Simulation summary

r2SCAN meta-GGA gives oxygen-vacancy–hydrogen complex near the interface of an amorphous HfO₂ film on amorphous SiO₂ (distance from interface 1 into the amorphous SiO₂: 5.5 Å) (remark: one site in one model; the passivant doesn't stay bonded at the defect; its depth differs with its charge; the same calculation in HSE06 missed its lab check) a (+1/-1) charge transition level above the VBM of amorphous HfO₂ of 2.90 eV. HSE06 hybrid DFT gives H_i in the interface region of HfO₂ on In-terminated InP(001) (4.5 Å into the InP from interface 2, the lower cation-terminated (001) face of InP against HfO2, bonded to 1 H at charge +1, bonded to 1 In at charge -1) (remark: one site in one model; one charge is only metastable; the defect moves or rebonds away from this site; its depth differs with its charge; this method missed its lab check) a (+1/-1) charge transition level above the VBM of amorphous HfO₂ of 3.60 eV and a (+1/-1) charge transition level below the CBM of amorphous HfO₂ of 1.96 eV. HSE06 hybrid DFT gives aluminum on the hafnium site near the interface of a-HfO₂ on a-Al₂O₃ (d = 2.2 Å from interface 2 into a-HfO₂, local coordination 6 × O) (remark: one site in one model; a metastable level; not converged with the cell's size; this method missed its lab check) a (0/-1) charge transition level above the VBM of amorphous HfO₂ of 1.34 eV, a (0/-1) charge transition level below the CBM of amorphous HfO₂ of 4.21 eV, a (0/-1) charge transition level above the VBM of amorphous Al₂O₃ of 1.09 eV and a (0/-1) charge transition level below the CBM of amorphous Al₂O₃ of 4.35 eV. HSE06 hybrid DFT gives interstitial O near the interface of amorphous HfO2 on amorphous InGaZn4O7 (0.5 Å into the amorphous InGaZn4O7 from interface 1, bonded to 1 Ga + 1 In + 2 Zn at charge 0, bonded to 1 Ga + 1 In + 2 Zn at charge -2) (remark: one site in one model; a metastable level; the glass itself may hold the carrier; includes a wider rearrangement of the stack; the defect moves or rebonds away from this site; this method missed its lab check) a (-1/-2) charge transition level above the VBM of amorphous HfO₂ of 1.34 eV and a (-1/-2) charge transition level below the CBM of amorphous HfO₂ of 4.21 eV. HSE06 hybrid DFT gives nitrogen on the oxygen site near the interface of a-HfO₂ on a-InGa₃Zn₂O₈ (1.9 Å from interface 1 in a-HfO₂, coordinated by 3 Hf and 1 Zn) (remark: one site in one model; includes a wider rearrangement of the stack; not converged with the cell's size; this method missed its lab check) a (+4/-1) charge transition level above the VBM of amorphous HfO₂ of 2.24 eV and a (+4/-1) charge transition level below the CBM of amorphous HfO₂ of 3.32 eV. HSE06 hybrid DFT gives In on the As site near the interface of HfO₂ on In-terminated InAs(001) (1.1 Å into the InAs from interface 2, the lower cation-terminated (001) face of InAs against HfO2, at a site bonded to 4 In) (remark: one site in one model; one charge is only metastable; includes a wider rearrangement of the stack; not converged with the cell's size; this method missed its lab check) a (+4/+2) charge transition level above the VBM of amorphous HfO₂ of 2.51 eV, a (+4/+2) charge transition level below the CBM of amorphous HfO₂ of 3.04 eV, a +3/+2 CTL relative to the InAs VBM of -0.10 eV, a trap level (+3/+2) below E_C of InAs of 0.34 eV, a (+3/+2) charge transition level above the VBM of amorphous HfO₂ of 2.05 eV and a (+3/+2) charge transition level below the CBM of amorphous HfO₂ of 3.51 eV. HSE06 hybrid DFT predicts that nitrogen vacancy near the HfO₂/GaN(0001) interface (3.5 Å into the GaN from interface 2 (N-face (0001̄) GaN against HfO₂), site bonded to 4 Ga) (remark: one site in one model; this method missed its lab check) has a (+1/-1) charge transition level above the VBM of amorphous HfO₂ of 3.80 eV and a (+1/-1) charge transition level below the CBM of amorphous HfO₂ of 1.75 eV.